First-principles data

When fluorine-site sulfur (S_F) (site 1 of 2) in Ba2CdSe2F2 (space group P-4m2) (1 in 8) is calculated with DD-r2SCANH, the calculated largest gap near EF is 2.176 eV, the calculated HOMO-LUMO gap is 0.705 eV, the total spin magnetic moment of the cell is 1 μ_B and the maximum spin magnetic moment on a single atom is 0.596 μ_B.

When Re substituting for Al (4-fold site) in theta-Al2O3 (space group C2/m) (6.25% Re) is calculated with HSE12, the calculated largest gap near EF is 3.657 eV, the calculated HOMO-LUMO gap is 3.657 eV, the total spin magnetic moment of the cell is 2 μ_B and the maximum spin magnetic moment on a single atom is 1.105 μ_B. When undoped Al2O3 (θ, C2/m) is measured, the band gap is 7.4 eV.

When neutral interstitial carbon (C_i) in potassium niobium oxide (KNbO3) (space group Amm2) (30-atom cell) is calculated with r2SCAN meta-GGA (remark: doubtful), the calculated largest gap near EF is 1.024 eV.

We ran HSE06 hybrid DFT on thallium-site lead (Pb_Tl) in CsHgTlCl6 (space group P312) (1 in 6) and found that its calculated largest gap near EF is 1.506 eV, its calculated HOMO-LUMO gap is 0.957 eV, its total spin magnetic moment of the cell is 1 μ_B and its maximum spin magnetic moment on a single atom is 0.243 μ_B.

When SiC2N4 (space group Pn-3m) is calculated with HSE06 hybrid DFT, the calculated largest gap near EF is 5.567 eV and the calculated HOMO-LUMO gap is 5.567 eV.

When Pb2CdTe3 (space group P-3m1) is calculated with r2SCAN+rVV10, the calculated largest gap near EF is 0.277 eV and the calculated HOMO-LUMO gap is 0.277 eV.

When Ge substituting for B in Al3B2As5 (space group I-4m2) (1 in 10) is calculated with HSE06 hybrid DFT, the calculated largest gap near EF is 0.977 eV and the calculated HOMO-LUMO gap is 0.000 eV.

We ran GW (G0W0@r2SCAN) on In3GaTeSe3 (space group Pmn21) and found that its calculated largest gap near EF is 1.236 eV and its calculated HOMO-LUMO gap is 1.236 eV.